Calculated properties

We ran DFT-r2SCAN on TiTa2Mo5 in I4/mmm (+1.6% uniaxial strain along [110], other dimensions held) and found that its average nearest-neighbor distance is 2.760 angstrom, its minimum first-shell distance around Mo is 2.760 angstrom and its longest Mo–neighbour distance in the first coordination sphere is 2.790 angstrom.